Computed values

[LAK] interstitial O in a stack of monoclinic HfO2(010) between W(110) electrodes with 5.6 more O per nm², 1.3 Å from the outermost electrode layer at interface 2, areal density 9.4×10¹³ cm⁻² (remark: one site in one model): electrons donated by the defect to the electrode (Bader) = -1.12, Bader charge of the O atom = -1.30 e
[PBEsol on r2SCAN+rVV10 geometries] rutile TiO2 with 2 Y for Ti and 1 O vacancy in 12 formula units, lowest arrangement found, stress-free, space group P1, the ideal rutile cell's axes a ≤ b (remark: not checked against measurements; the rutile cell can't hold a distortion that may lower it): average BEC of O along a = -2.69 e, mean Born charge of oxygen in the b direction = -2.70 e, mean oxygen Born dynamical charge along c = -3.11 e
[r²SCAN] Si substituting for Co at the coincidence interface of B20 CoSi(001) with TiN(001), Co-site antisite 1.9 Å from the interface, one per 0.77 nm², 4:9 cell match, 0° rotation, TiN strain -2.4% and -2.4% (remark: not checked against measurements; an idealized interface, with no sites tried inside the TiN; the host has moments that may be an artifact; the interface was relaxed in a higher electronic state): segregation energy relative to a substitutional site in bulk CoSi (negative = favorable segregation) = -1.48 eV
[PBEsol ΔSCF on r2SCAN geometries] alpha-quartz SiO2, O self-interstitial (O_i), charge -2, atom: O with 2 Si at 1.67 to 1.75 Å, part of the defect (remark: such values missed their lab check): EB(O 1s) − EB(O 1s, perfect crystal) = -4.40 eV
[ωB97M-V//ωB97X-D3(BJ)] the gas-phase dissociative electron attachment e⁻ + Rh(O)H → RhH + O⁻ (remark: not checked against measurements; unsure, as CCSD(T) disagrees): Eth (thermochemical, 0 K) = 2.04 eV
[HSE06 (relaxed in HSE06)] molecular O2 trapped interstitially in an amorphous In/Ga/Zn oxide, In:Ga:Zn = 1:1:2, EF = E_CBM, with respect to O2(g), site bordering a void, geometry at charge 0: spin-triplet O2, both O atoms without metal bonds (remark: a learned potential made the glass; not checked against measurements, and a related check on crystals missed; without dispersion; one site in one model): formation energy of the defect in the 0 charge state = 0.50 eV, formation energy of the defect in the -1 charge state = -0.50 eV, formation energy of the defect in the -2 charge state = -0.72 eV
[scalar-relativistic r2SCAN] neutral Si atom interacting with a neutral Te atom in vacuum, lowest electronic state found, classical scattering, repulsive part of the potential, Te projectile on a stationary Si target, lab-frame energy (remark: not checked against measurements): stopping cross section due to elastic nuclear collisions at 554 eV = 683 eV Å², stopping cross section due to elastic nuclear collisions at 1663 eV = 1210 eV Å², stopping cross section due to elastic nuclear collisions at 5543 eV = 2070 eV Å², stopping cross section due to elastic nuclear collisions at 16630 eV = 2940 eV Å²
[RPBE//rev-vdW-DF2] *AlH3Br → *AlH2Br + *H on the Al/Sc-terminated Al3Sc(111) facet (remark: the saddle has no imaginary mode on a rigid slab; the saddle is mainly another motion than the bond's breaking; the top lies below the separated reactants or products): intrinsic activation energy of the surface step, from the adsorbed reactant = -0.09 eV
[r2SCAN+rVV10] vacuum-separated ZrO2 (101) slab containing 8 cation planes and constructed from the nonpolar orthorhombic structure (space group Pbcn), H2O adsorbed on both surfaces at 2 per 41 Å² each, indexed to lattice parameters 5.0, 5.6 and 5.2 Å (remark: not checked against measurements; the Pbcn crystal isn't quite a minimum; it may have no barrier to the lower form; only metastable): mean cation–anion bond length in cation layer 1 (numbered from the surface, average of the two faces) = 2.095 Å, mean cation–anion bond length in cation layer 2 (numbered from the surface, average of the two faces) = 2.140 Å, mean cation–anion bond length in cation layer 3 (numbered from the surface, average of the two faces) = 2.106 Å, mean cation–anion bond length in cation layer 4 (numbered from the surface, average of the two faces) = 2.099 Å
[HSE06] Zr on Cl's site in free-standing monolayer ZrNCl (β) (remark: a further charge may be stable): preferred charge state when the Fermi level lies at the middle of the band gap = 2 e, highest thermodynamically stable charge state = 2 e, lowest stable charge state = 0.00 e
[r²SCAN] fcc Ir(332) with a flat, clean surface, primitive surface cell: Δd12/d12 = -11.6 %
[HSE06] polar orthorhombic (Pca21) HfO2 with Dy on 6.25% of the cation sites and compensating vacancies on 1.56% of the O sites, stress-free, one quasi-random Hf30Dy2O63 cell, single domain, axis 1 the long one and 3 along the polarization as counted from fluorite (remark: not checked against measurements): C44 = 92 GPa, C55 = 79 GPa, C66 = 119 GPa
[r2SCAN+rVV10] wurtzite-phase BeO, unstrained: crystal volume per cation-sublattice site = 13.64 Å^3, lattice parameter ratio c/a = 1.625, average internal parameter u = 0.3776
[rev-vdW-DF2//r2SCAN+rVV10] Si(111) with a monolayer of H (one on each outermost Si atom), etch step (*Si)SiBr3 + H2O(g) → *SiH + SiBr3(OH)(g) (H2O breaking the last Si-Si back bond), supercell cross-section 1.15 nm² (remark: not checked against measurements): reactant adsorption energy (negative if bound) = -0.19 eV, E_rxn (non-interacting products minus non-interacting reactants) = -0.35 eV, reaction energy before product desorption (relative to isolated reactants) = -0.71 eV, desorption energy of the gas-phase product = 0.35 eV
[LDA] 3-layer WS2 with AbA BcB CaC stacking, stacking order: bottom → top, anions: uppercase, doping: symmetric dual gate, carrier temperature: 300 K, geometry: fixed (remark: not checked against measurements): carrier density in layer 1 from the bottom normalized to the total of 0.3×10¹³ holes/cm² = 0.15, carrier density in layer 2 from the bottom normalized to the total of 0.3×10¹³ holes/cm² = 0.57, carrier density in layer 3 from the bottom normalized to the total of 0.3×10¹³ holes/cm² = 0.28, fraction of carriers in layer 1 from the bottom at an electron density of 0.3×10¹³ cm⁻² = 0.42, fraction of carriers in layer 2 from the bottom at an electron density of 0.3×10¹³ cm⁻² = 0.43, fraction of carriers in layer 3 from the bottom at an electron density of 0.3×10¹³ cm⁻² = 0.15
[harmonic transition-state theory on RPBE//rev-vdW-DF2] elementary step cyclo[C(CHC)CHCHCHCHCH]* + O* -> cyclo[C(CC)CHCHCHCHCH]* + OH* on the Ru(10-15) surface: log10 of the forward rate coefficient in s⁻¹ per surface site at 200 °C, for unit coverages of the reactants = -4.1, log10 of the forward rate coefficient in s⁻¹ per surface site at 300 °C, for unit coverages of the reactants = -1.0, log10 of the forward rate coefficient in s⁻¹ per surface site at 400 °C, for unit coverages of the reactants = 1.2, log10 of the reverse rate coefficient in s⁻¹ per surface site at 300 °C, for unit coverages of the reacting species = 2.8